{"compound": "bare TiN(100)", "system": "bis(tert-butylimido)bis(dimethylamido)molybdenum adsorbed on a full inhibitor layer of trimethoxy(propyl)silane (bound by Si(nPr)(OMe)3 → SiC5H13O2* + CH3O*; 1.7 per nm²), 1.78 nm² cell", "method": "transition-state theory on r²SCAN+rVV10", "remark": "not checked against measurements; its electronic state is in doubt; with estimated vibrations", "log10 of the rate constant of molecular desorption in s⁻¹ (150 °C)": 12.5}
{"compound": "r-TiO2 (rutile phase)", "system": "(101) film strained 25% of the way to the lattice of RuO2, space group P21/c, the ideal rutile cell's axes", "method": "PBEsol", "remark": "not checked against measurements; its symmetry isn't settled", "lattice constant a [Å]": 4.597, "lattice constant b [Å]": 4.561, "lattice constant c [Å]": 2.942, "volume per formula unit [Å³]": 30.85, "largest deviation of a cell angle from 90° [degrees]": 0.2}
{"compound": "zircon-type HfSiO4", "system": "N–H complex (N_O–H_i), charge +1, spin 1/2, about C1 symmetry, nucleus: Hf with 7 O at 2.04 to 2.30 Å, 1 N at 2.23 Å and 1 H at 2.55 Å, 2.23 Å from the atom with the most spin", "method": "DD-PBE0 on HSE06 geometries", "remark": "this charge is never the stable one", "net spin on the atom (in its Voronoi cell) [electrons]": -0.010}
{"compound": "adsorbate-free AlN(10-10)", "system": "neutral In atom on Al's site, 1.23 nm² cell", "method": "ωB97M-V//r²SCAN+rVV10", "remark": "r2SCAN+rVV10 missed its lab check", "segregation energy from the sixth atomic layer to the top atomic layer (negative if favourable) [eV]": -0.61, "segregation energy from the sixth atomic layer to the second atomic layer (negative if favourable) [eV]": 0.08, "segregation energy from the sixth atomic layer to the third atomic layer (negative if favourable) [eV]": -0.16, "segregation energy from the sixth atomic layer to the fourth atomic layer (negative if favourable) [eV]": -0.02}
{"compound": "gas-phase reaction Cu(nacnac)(NH3) → Cu(nacnac) + NH3", "system": "nacnac: N,N'-dimethyl-2,4-pentanediiminato", "method": "r²SCAN-D4//PBE0-D3(BJ)", "remark": "this method missed its lab check", "bond dissociation enthalpy at 298 K [kJ/mol]": 73.6}
{"compound": "gaseous SbH2⁻", "system": "anion of: antimony dihydride", "method": "ωB97M-V//ωB97X-D3(BJ)", "ground-state spin multiplicity": 1}
{"compound": "Fe substituting for W adjacent to V_Se in free-standing monolayer 2H-WSe2", "method": "r²SCAN+rVV10", "remark": "a lower bound, as the guest's own compounds aren't counted; not checked against measurements", "formation energy when neutral (W-rich, with Fe from bcc Fe) [eV]": 3.71, "formation energy when neutral (Se-rich, with Fe from bcc Fe) [eV]": 2.90}
{"compound": "Cl-segregated Mo(110)/Ru(0001) coincidence interface", "system": "one solute atom per 1.05 nm², matched at 15:16 surface cells, rotated by 24.7°, Ru strained by 3% and 0.9%", "method": "r2SCAN", "remark": "not checked against measurements; an idealized interface, with no sites tried inside the Ru", "free-surface segregation energy from a substitutional site in bulk Mo (negative if bound) (solute on the Mo fracture surface) [eV]": -6.30}